Simulation summary

HSE run on monoclinic Ga2AgLa8 in C2/m finished: DOS near EF (about ±0.4 eV) = 0.838 states/eV per atom
r²SCAN run on triclinic Ga2Au8Mg in P-1 finished: cell length a = 4.008 Å, cell length b = 6.634 Å, lattice constant c = 7.883 Å
GGA-PBEsol run on CuSn3O4, phosphorus-on-oxygen substitution (next to 4 Sn) in a sheet, substitution level 1/16 (remark: doubtful) finished: work function φ = 4.85 eV
HLE16 run on CaO2, (001) film, about 14 Å thick, with Mg for the outermost Ca finished: calculated Eg^dir = 2.681 eV
GGA-PBEsol run on hexagonal GaPt2Mg4Si in P-6m2 finished: DOS near EF (about ±0.4 eV) = 0.188 states/eV per atom
r²SCAN run on Ba4AuAg2 in C2/m finished: ΔEf = -0.38 eV per atom
r²SCAN run on rhombohedral IrFe3Sc2 in R-3m, cobalt-on-iron substitution, substitution level 1/12 finished: DOS near EF (about ±0.4 eV) = 0.503 states/eV per atom, spin polarisation in the vicinity of the Fermi level = -21.28 %, total spin moment ms of the cell = 25.85 μ_B, largest on-site spin moment = 2.774 μ_B
HISS run on rhombohedral GeAs2Te4 in R-3m finished: electron effective mass m* = 0.06 m_0
r²SCAN+D3(BJ)-ATM run on orthorhombic Rh5V3 in Amm2, neutral vanadium-on-rhodium antisite (site 3 of 3), 32-site supercell, μ_Rh at the Rh-rich limit finished: E_form = 1.94 eV
MACE-MPA-0 (machine-learned potential) run on monoclinic TiCoScSi2(010) surface in C2/m, 5.8 Å thick finished: surface formation energy = 2.06 J/m2
r²SCAN+SOC run on tetragonal Sn5AgSr2 in I4mm, gallium-on-tin substitution (8-fold site), substitution level 1/20 finished: DOS near EF (about ±0.4 eV) = 0.373 states/eV per atom
MS2 run on monoclinic Al15Ti8Ge in C2 finished: DOS near EF (about ±0.4 eV) = 0.450 states/eV per atom
GGA-PBEsol run on AlNbO4 in P2/c, (001) surface, 7.3 Å film finished: valence band maximum below the vacuum level = 6.63 eV
HSE run on alpha-ZrBaP2O8, fluorine-on-oxygen substitution (site 3 of 3), substitution level 1/24 finished: cell length a = 8.719 Å, cell length b = 5.303 Å, lattice constant c = 8.040 Å, avg. dopant–NN distance = 1.619 Å, relative change in volume per atom = 1.975 %
mBEEF run on orthorhombic BiMg2KRbSb in Imm2 finished: enthalpy of mixing ΔH_mix from the P4mm end members RbKMg2Bi2 and RbKMg2Sb2 = 2.564 meV/atom
DFT-LDA run on tetragonal Al4Ni2RhIr(110) surface in P4/mmm, 4.1 Å thick (remark: doubtful) finished: DOS near EF (about ±0.2 eV) = 0.507 states/eV per atom